Computed values

## Ag₂HfZn₃ [P4/mmm, No. 123]
DFT-r2SCAN results
mean net atomic charge of Hf from Bader analysis: 0.98 e
mean net atomic charge of Ag from Bader analysis: -0.31 e
mean net atomic charge of Zn from Bader analysis: -0.12 e

## Br₂NpO [Cm, No. 8]
r²SCAN+rVV10 results
mean net atomic charge of Np from Bader analysis: 2.34 e
mean net atomic charge of O from Bader analysis: -1.20 e
mean net atomic charge of Br from Bader analysis: -0.57 e

## MoTi₂ [Pnma, No. 62]
DFT-r2SCAN results
mean net atomic charge of Ti from Bader analysis: 0.94 e
mean net atomic charge of Mo from Bader analysis: -1.89 e

## Ca2CoNbO6 [P21/m]
r²SCAN+U results
mean net atomic charge of Ca from Bader analysis: 1.61 e
mean net atomic charge of Co from Bader analysis: 1.74 e
mean net atomic charge of Nb from Bader analysis: 2.83 e
mean net atomic charge of O from Bader analysis: -1.30 e

## CGdI [C2/m, No. 12]
r²SCAN+rVV10 results
mean net atomic charge of Gd from Bader analysis: 1.74 e
mean net atomic charge of C from Bader analysis: -1.08 e
mean net atomic charge of I from Bader analysis: -0.67 e

## BaPt₂Zn₉ [I4₁/amd, No. 141]
DFT-r2SCAN results
mean net atomic charge of Ba from Bader analysis: 1.20 e
mean net atomic charge of Pt from Bader analysis: -1.24 e
mean net atomic charge of Zn from Bader analysis: 0.14 e

## Hg2In2PaI6 [C2/m]
r²SCAN+rVV10 results
mean net atomic charge of Hg from Bader analysis: -0.03 e
mean net atomic charge of In from Bader analysis: 0.66 e
mean net atomic charge of Pa from Bader analysis: 2.06 e
mean net atomic charge of I from Bader analysis: -0.55 e

## Ga₃GeV₁₂ [Pmmm, No. 47]
DFT-r2SCAN results
mean net atomic charge of V from Bader analysis: 0.41 e
mean net atomic charge of Ga from Bader analysis: -1.18 e
mean net atomic charge of Ge from Bader analysis: -1.41 e

## As₄Ca₃P₂Sr₃ [P6̄2m, No. 189]
r²SCAN+rVV10 results
mean net atomic charge of Sr from Bader analysis: 1.40 e
mean net atomic charge of Ca from Bader analysis: 1.42 e
mean net atomic charge of As from Bader analysis: -1.40 e
mean net atomic charge of P from Bader analysis: -1.43 e

## Gd2(C3H2O6)3·6H2O [R32]
r²SCAN+rVV10 results
mean net atomic charge of Gd from Bader analysis: 2.32 e
mean net atomic charge of H from Bader analysis: 0.65 e
mean net atomic charge of C from Bader analysis: 1.55 e
mean net atomic charge of O from Bader analysis: -1.26 e

## YRh4Ga3 [R-3m]
DFT-r2SCAN results
mean net atomic charge of Y from Bader analysis: 1.63 e
mean net atomic charge of Rh from Bader analysis: -0.77 e
mean net atomic charge of Ga from Bader analysis: 0.49 e

## Ca2AgAu4Sn3 [P-4m2]
DFT-r2SCAN results
mean net atomic charge of Ca from Bader analysis: 1.48 e
mean net atomic charge of Ag from Bader analysis: -0.06 e
mean net atomic charge of Au from Bader analysis: -0.96 e
mean net atomic charge of Sn from Bader analysis: 0.32 e

## Ba4Pt3Cu [Pmm2]
DFT-r2SCAN results
mean net atomic charge of Ba from Bader analysis: 1.19 e
mean net atomic charge of Pt from Bader analysis: -1.37 e
mean net atomic charge of Cu from Bader analysis: -0.65 e

## Ag₂Cl₆IrK [R3̄, No. 148]
r²SCAN+rVV10 results
mean net atomic charge of K from Bader analysis: 0.87 e
mean net atomic charge of Ag from Bader analysis: 0.59 e
mean net atomic charge of Ir from Bader analysis: 1.08 e
mean net atomic charge of Cl from Bader analysis: -0.52 e

## CuTi2Se4 [C2/m]
DFT-r2SCAN results
mean net atomic charge of Cu from Bader analysis: 0.53 e
mean net atomic charge of Ti from Bader analysis: 1.64 e
mean net atomic charge of Se from Bader analysis: -0.95 e

## NiO₆Pd₂Rb₂ [C2/m, No. 12]
r²SCAN+U results
mean net atomic charge of Rb from Bader analysis: 0.86 e
mean net atomic charge of Ni from Bader analysis: 1.30 e
mean net atomic charge of Pd from Bader analysis: 1.44 e
mean net atomic charge of O from Bader analysis: -0.98 e

## AgF₁₀Hg₄ [C2/m, No. 12]
DFT-r2SCAN results
mean net atomic charge of Ag from Bader analysis: 1.30 e
mean net atomic charge of Hg from Bader analysis: 1.38 e
mean net atomic charge of F from Bader analysis: -0.68 e

## BiCa₃P [Pm3̄m, No. 221]
r²SCAN+rVV10 results
mean net atomic charge of Ca from Bader analysis: 1.41 e
mean net atomic charge of Bi from Bader analysis: -2.04 e
mean net atomic charge of P from Bader analysis: -2.17 e

## Cu₃GaGe [Pmmn, No. 59]
DFT-r2SCAN results
mean net atomic charge of Cu from Bader analysis: -0.08 e
mean net atomic charge of Ga from Bader analysis: 0.26 e
mean net atomic charge of Ge from Bader analysis: 0.00 e

## CaCe₂F₄Se₂ [I4/mmm, No. 139]
DFT-r2SCAN results
mean net atomic charge of Ca from Bader analysis: 1.71 e
mean net atomic charge of Ce from Bader analysis: 2.00 e
mean net atomic charge of Se from Bader analysis: -1.17 e
mean net atomic charge of F from Bader analysis: -0.84 e

## Ho₁₂InPt₇ [I4/mcm, No. 140]
DFT-r2SCAN results
mean net atomic charge of Ho from Bader analysis: 1.47 e
mean net atomic charge of Pt from Bader analysis: -2.28 e
mean net atomic charge of In from Bader analysis: -1.69 e

## AgZn₃Zr₁₂ [P4/mmm, No. 123]
DFT-r2SCAN results
mean net atomic charge of Zr from Bader analysis: 0.49 e
mean net atomic charge of Ag from Bader analysis: -1.69 e
mean net atomic charge of Zn from Bader analysis: -1.39 e

## La3Ni4Sn4 [Immm]
DFT-r2SCAN results
mean net atomic charge of La from Bader analysis: 1.53 e
mean net atomic charge of Ni from Bader analysis: -0.60 e
mean net atomic charge of Sn from Bader analysis: -0.54 e

## Ag₇NbS₆ [P1, No. 1]
DFT-r2SCAN results
mean net atomic charge of Ag from Bader analysis: 0.40 e
mean net atomic charge of Nb from Bader analysis: 1.87 e
mean net atomic charge of S from Bader analysis: -0.78 e

## (NH4)2Si(NH3)S3·2NH3 [P-1]
r²SCAN+rVV10 results
mean net atomic charge of Si from Bader analysis: 2.82 e
mean net atomic charge of N from Bader analysis: -1.24 e
mean net atomic charge of H from Bader analysis: 0.45 e
mean net atomic charge of S from Bader analysis: -1.40 e

## AgCl₄Co [P2/c, No. 13]
r²SCAN+U+rVV10 results
mean net atomic charge of Ag from Bader analysis: 0.84 e
mean net atomic charge of Co from Bader analysis: 1.27 e
mean net atomic charge of Cl from Bader analysis: -0.53 e

## BaCuGaSr [R3m, No. 160]
r²SCAN+rVV10 results
mean net atomic charge of Ba from Bader analysis: 0.84 e
mean net atomic charge of Sr from Bader analysis: 0.95 e
mean net atomic charge of Cu from Bader analysis: -0.78 e
mean net atomic charge of Ga from Bader analysis: -1.01 e

## YRuIn3 [Pm-3m]
DFT-r2SCAN results
mean net atomic charge of Y from Bader analysis: 1.55 e
mean net atomic charge of Ru from Bader analysis: -1.03 e
mean net atomic charge of In from Bader analysis: -0.17 e

## MgTe₈Tl₄U₃ [R3̄m, No. 166]
r²SCAN+rVV10 results
mean net atomic charge of Tl from Bader analysis: 0.48 e
mean net atomic charge of Mg from Bader analysis: 1.64 e
mean net atomic charge of U from Bader analysis: 1.70 e
mean net atomic charge of Te from Bader analysis: -1.08 e

## B₂Rh₅Y₂Zn [P4/mbm, No. 127]
DFT-r2SCAN results
mean net atomic charge of Y from Bader analysis: 1.69 e
mean net atomic charge of Rh from Bader analysis: -0.65 e
mean net atomic charge of Zn from Bader analysis: 0.23 e
mean net atomic charge of B from Bader analysis: -0.18 e

## Bi4In9Ga3S24 [Pm]
r²SCAN+rVV10 results
mean net atomic charge of Bi from Bader analysis: 1.36 e
mean net atomic charge of In from Bader analysis: 1.43 e
mean net atomic charge of Ga from Bader analysis: 1.32 e
mean net atomic charge of S from Bader analysis: -0.93 e

## Rb5Au2Te [I4/mcm]
DFT-r2SCAN results
mean net atomic charge of Rb from Bader analysis: 0.71 e
mean net atomic charge of Au from Bader analysis: -1.00 e
mean net atomic charge of Te from Bader analysis: -1.55 e